* Al2ErPt5 (No. 139): r2SCAN (remark: 4f levels left out) computed band gap 0.00 eV
* CdMgTe2 (No. 164): r2SCAN+rVV10 net magnetic moment 0.00 μB/atom